Calculated properties

| crystal | method | remark | log10 of the forward rate constant in s⁻¹ (200 °C, per site at unit coverages) | log10 of the forward rate constant in s⁻¹ (300 °C, per site at unit coverages) | log10 of the forward rate constant in s⁻¹ (400 °C, per site at unit coverages) | log10 of the backward rate constant in s⁻¹ (300 °C, per site at unit coverages) |
|---|---|---|---|---|---|---|
| reaction Ti(CH3CH(CH2)CH3)Cl3* + H* → TiCl3* + CH3CH(CH3)CH3* on Al-terminated γ-TiAl(110) | harmonic transition-state theory on rev-vdW-DF2 | this method missed its lab check on barriers; a much lower path may exist | -0.1 | 2.3 | 4.1 | 1.7 |